Calculated properties

Q: What does optB88-vdW//rev-vdW-DF2 give for CH3I adsorbed on Si-terminated PtSi(011) (axes b < a < c) (remark: the same calculation in rev-vdW-DF2 missed its lab check)?
A: The adsorption energy (negative if bound) is -0.57 eV and the formation energy (against CH4(g), HI(g) and H2(g)) is 0.06 eV.